Calculated properties

Interstitial Ta in beta-Si3N4 (space group P63/m) (charge 0, spin 1/2, about S6 symmetry, nucleus: Si with 4 N at 1.74 to 1.76 Å, 2.76 Å from the atom with the most spin, mean of 6 alike) was studied in DD-PBE0 on HSE06 geometries, where its integrated spin magnetization in the atom's Voronoi volume equals 0.000 electrons.
Within RPBE, the Au–vacancy pair moving on the Ag sublattice in 3C-Ag (path: the lowest for long-range travel) is found to have a migration barrier Em of 0.61 eV.
dicobalt hexacarbonyl tert-butylacetylene adsorbed on a free monolayer of WSe2 (coverage 0.66 per nm², intact) was studied in RPBE-D3//r2SCAN+rVV10 (remark: not checked against measurements), where its adsorption energy (negative if bound) equals -0.90 eV.
Within PBEsol on r2SCAN+rVV10 geometries, a free-standing (0001) film of 4 cation layers cut from hexagonal (P-3m1) La2O3 (indexed on a 3.9 × 3.9 × 6.1 Å cell, 2×2 cell, with 5 H2O taken up on each face per 53 Å² cell) (remark: not checked against measurements; the film left that phase as it relaxed, and what it became depends on the search; the phase may yet survive in DFT; sensitive to the arrangement of H) is found to have an absolute difference in E_vac between the top and bottom surfaces of 0.01 eV.
C substituting for Se in free-standing monolayer InSe was studied in r2SCAN+rVV10 with spin–orbit coupling (remark: a lower state was found; such values missed their lab check), where its double donor level (+/2+) above Ev equals -0.35 eV, its double donor level (+/2+) below Ec equals 2.40 eV and its vacuum-aligned ε(+2/+1) equals -6.59 eV.
Diffusion of interstitial Mn in monoclinic HfO2 (space group No. 14) (path: the lowest for long-range travel along one line, charge +2) was studied in r2SCAN (remark: a change of spin could lower the barrier; the supercell may bias an open shell's anisotropy; a doubtful electronic state; it may have changed its form; not checked against measurements), where its hopping barrier for (001) biaxial strain of +2% equals 3.362 eV.
a lone Ru adatom at a B step of Ru(0001) whose edge carries Zn in every third site, the step having a triangular microfacet was studied in RPBE (remark: the same calculation in r2SCAN+rVV10 missed its lab check on metal adatoms; functionals disagree on its spin; the added element's arrangement is assumed), where its adatom adsorption energy at the lower step edge, referenced to the isolated atom (negative if bound) equals -5.149 eV.
Within r2SCAN, an O atom (bonded to 2 In and 1 Ga; 3.76 Å from the defect) at an O vacancy (charge 0; the missing O was bonded to 1 In and 2 Ga; nearest metals Ga at 1.4 Å, In at 1.9 Å, Ga at 2.0 Å, In at 3.5 Å and In at 3.6 Å) in amorphous In-Ga-Zn oxide (In:Ga:Zn = 4:1:1) (remark: such values missed their lab check; a learned potential made the glass) is found to have a ¹⁷O C_Q of 4.89 MHz and an electric field gradient asymmetry parameter of 0.77.